Formula, Case, Theory, Remark, Wave number within the harmonic approximation [cm⁻¹], Wavenumber ν̃ in the harmonic approximation (Si-30 replacing one Si-28 atom 1.57 Å away from the defect's F) [cm⁻¹]
α-quartz SiO2, "pair made of a missing Si atom and a F dopant on an O site, charge -2, C1 symmetry, local vibrational mode: the only one, mainly a stretch of Si-F, in a phonon gap", DFT (r2SCAN), "its lab check passed, but had no case like this", 966, 953